First-principles data

| crystal | space group | system | functional | remark | result |
|---|---|---|---|---|---|
| amorphous ternary oxide containing indium and zinc in a mole ratio of 2 to 1 | - | O atom (bonded to 2 In and 2 Zn; 2.80 Å from the defect) at an O vacancy holding one H (charge +1; as H on metal; the missing O was bonded to 2 In and 2 Zn; nearest metals Zn at 1.8 Å, Zn at 2.0 Å, In at 2.1 Å, In at 3.0 Å and In at 3.7 Å) | HSE06 on r2SCAN geometries | such values missed their lab check; a learned potential made the glass; includes a lasting rearrangement of the glass; the sign means little, as η is near 1 | quadrupole coupling C_Q of ¹⁷O 2.38 MHz |
| the gas-phase ligand exchange TiH2Br2 + BH3 → TiH3Br + BH2Br | - | - | collision-limit rate theory on CCSD(T)//ωB97X-D3(BJ) | not checked against measurements; no saddle was found, and the real rate may be far lower; the pair may be trapped as a complex | log10 of an upper bound on the rate constant in cm³ molecule⁻¹ s⁻¹ (100 °C, high-pressure limit) -26.9; log10 of an upper bound on the rate constant in cm³ molecule⁻¹ s⁻¹ (200 °C, high-pressure limit) -23.0; log10 of an upper bound on the rate constant in cm³ molecule⁻¹ s⁻¹ (300 °C, high-pressure limit) -20.5; log10 of an upper bound on the rate constant in cm³ molecule⁻¹ s⁻¹ (400 °C, high-pressure limit) -18.7 |
| Pt(OH)4(H2O)2 + C3H4O4 = Pt(C3H2O4)(OH)2(H2O)2 + 2 H2O (aqueous) | - | ligand, in any protonation state: malonate | ωB97M-V/C-PCM//B3LYP-D4 with no outer waters | not checked against measurements, and ωB97M-V/SMD's mean absolute error on binding constants is 9.3 log units | log10 of the equilibrium constant at 25 °C 9.0 |
| amorphous ternary oxide containing indium and zinc in a mole ratio of 1 to 3 | - | O atom (bonded to 2 In and 2 Zn at 1.93 to 2.55 Å), pristine, quenched model 7 | HSE06 on r2SCAN geometries | such values missed their lab check; a learned potential made the glass | quadrupole coupling C_Q of ¹⁷O -2.64 MHz |
| W segregant at the Al-terminated Ir(111)/α-Al2O3(0001) coincidence interface | - | on the most open Ir position, 1 solute per 0.77 nm², 3:1 surface-cell ratio, 30° in-plane rotation, Al2O3 under -1.1% and -1.1% strain | r2SCAN meta-GGA | not checked against measurements; an idealized interface, with no sites tried inside the Al2O3; the cell's two interfaces act on each other across the thin layer | segregation energy from a substitutional site in bulk Ir (negative if bound) 0.50 eV |
| Pt(111)/a-SiO2/Pt(111) | - | Si atom (bonded to 4 O at 1.62 to 1.63 Å; 3.0 Å into the amorphous SiO2 from the electrode's outer plane) in a stack | LAK ΔSCF on r2SCAN geometries | atoms' shifts narrowly missed their lab check; one small model of the interface; the stack has a lower, rebuilt form; the shift's zero is unsure by a few tenths of an eV; the frozen core made Si's shifts 12% too large in test molecules | core-level Si 2p binding-energy shift (relative to the mean line 3 to 5.5 Å from the metal in the amorphous SiO2) -0.47 eV |
| diamond-cubic Ge | Fd-3m | C on Ge's site next to N on Ge's site, net spin 1 μB at charge 0 and 0 μB at charge -1 | HSE06 hybrid DFT | - | mass-weighted displacement ΔQ between the charge states (0/-1) 1.56 amu^½ Å; largest displacement of an atom between the charge states (0/-1) 0.12 Å |
| zinc-blende aluminium antimonide | - | silicon replacing aluminum, 1E20 defects/cm3 of charge -1, Si shifted off its lattice site (interstitial-like, adjacent vacancy), phonon scattering by carriers not included | r2SCAN + T-matrix and Boltzmann transport | this method missed its lab check on dopants that give free carriers; the defect's scattering is probably a little low | mean phonon-defect scattering rate (0.5 THz) 0.37 ns⁻¹; mean phonon-defect scattering rate (1 THz) 38 ns⁻¹; mean phonon-defect scattering rate (1.5 THz) 64 ns⁻¹; mean phonon-defect scattering rate (2 THz) 86 ns⁻¹; mean phonon-defect scattering rate (3 THz) 83 ns⁻¹ |
| Si on Ga's site with added H near the interface of Al2O3 on cation-terminated In0.5Ga0.5As(001) | - | 3.7 Å beneath interface 1 in In0.5Ga0.5As, upper cation-terminated (001) In0.5Ga0.5As–Al2O3 interface | HSE06 hybrid DFT | one site in one model | net spin moment (charge state 0) 0.00 μB |
| non-crystalline In–Ga–Zn oxide with [In]:[Ga]:[Zn] = 2:3:1 | - | O atom (bonded to 2 Ga and 1 Zn at 1.83 to 1.97 Å), pristine, quenched model 4 | HSE06 on r2SCAN geometries | such values missed their lab check; a learned potential made the glass | quadrupole coupling C_Q of ¹⁷O 4.44 MHz |
| reaction NiCl2* → NiCl* + Cl* on Ni-terminated δ-Ni2Si(100) (axes b < a < c) precovered with 5.7 Cl per nm² | - | 1.05 nm² surface supercell | rev-vdW-DF2 | the saddle has no imaginary mode on a rigid slab | Ni-Cl distance in the transition state (breaking bond) 3.91 Å; net Bader charge on the adsorbate in the transition state -0.74 e; zero-point correction to the forward barrier -0.01 eV |
| Si-C bond cleavage of the SiF3-C6H5 cluster by F⁻ in aqueous solution (pristine or plasma-exposed low-k film model) | - | 3 additional explicit water molecules, 1 M etchant, associative mechanism | ωB97M-V/SMD//B3LYP-D4 | this method missed its lab check | Gibbs energy of the first intermediate relative to the separated reactants (adduct, 25 °C) -20.2 kJ/mol; Gibbs energy of the second transition state relative to the separated reactants (Si-O forms, 25 °C) 0.9 kJ/mol; Gibbs energy of the second intermediate relative to the separated reactants (adduct, 25 °C) -4.6 kJ/mol; Gibbs energy of the third transition state relative to the separated reactants (Si-C breaks and H transfer, 25 °C) 97.3 kJ/mol; Gibbs energy of the product complex relative to the separated reactants (25 °C) -118.7 kJ/mol |